Task: estimate the AM05 result for nitrogen-site sulfur (S<sub>N</sub>) in HfTiN (P3m1) (1 out of 9).
Answer: density of states within about 0.4 eV of the Fermi level 0.715 states/eV per atom

Q: What does HSE give for sulfur-site chlorine (Cl<sub>S</sub>) in Sc<sub>6</sub>Te<sub>3</sub>SeS<sub>2</sub> (C2/m) (25% Cl substitution)?
A: The density of states within about 0.4 eV of the Fermi level is 0.292 states/eV per atom.

Task: estimate the OFR2 result for In substituting for Sr in Sr6GeO8 (Fm-3m) (8.33% In) (remark: doubtful).
Answer: net spin moment of the cell 0.111 μB and largest spin moment on one atom 0.036 μB

Task: estimate the LDA result for a (1 0 0)-oriented surface of CdHg<sub>2</sub>ZnS<sub>4</sub> (I-42m) (5.7 Å slab).
Answer: electron affinity 5.0 eV

Q: What does HSE06+D3 give for selenium-site gold (Au<sub>Se</sub>) (site 2 of 2) in SeO<sub>2</sub> (Pmc2<sub>1</sub>) (1 out of 8)?
A: The lattice constant a is 5.076 Å, the lattice constant b is 4.730 Å, the lattice constant c is 7.474 Å, the mean distance from the doped site to its 3 nearest neighbours is 1.973 Å and the change in volume per atom is -0.149 %.

Q: What does PET-OMat-S (machine-learned potential) give for BaIrCu (C2/m)?
A: The volume is 25 Å³ per atom.

Task: estimate the vdW-DF result for Mg<sub>2</sub>Al<sub>3</sub>B<sub>10</sub> (P6/mmm).
Answer: energy of formation -0.1 eV per atom

Task: estimate the r²SCAN result for Te substituting for Br (site 3 of 6) in RbGaBr6 (P1) (1 in 18).
Answer: net spin moment of the cell 1 μB and largest spin moment on one atom 0.473 μB

Q: What does r²SCAN give for IrCu<sub>2</sub>Al<sub>9</sub> (P4/mmm)?
A: The density of states within about 0.4 eV of the Fermi level is 0.317 states/eV per atom.

Q: What does GGA-PBEsol give for the (001) surface of Ca5Se4Te (I4/m) (6.0 Å film)?
A: The surface energy is 0.4 J/m².

Task: estimate the r2SCAN+SOC result for sulfur-site selenium (Se<sub>S</sub>) in La<sub>2</sub>BiS (R-3m) (14.3% Se substitution).
Answer: density of states within about 0.4 eV of the Fermi level 0.458 states/eV per atom

Q: What does MACE-MPA-0 (machine-learned potential) give for platinum-site tin (Sn<sub>Pt</sub>) in A15 Cr<sub>3</sub>Pt (1 out of 8)?
A: The substitution energy is 1.3 eV.